First-principles data

## magnesia (Fm$\bar{3}$m), boron–nitrogen complex (BMg–NO)
HSE06 results
M$_{tot}$ (q = 0): 0 μB
M$_{tot}$ (q = -2): 0 μB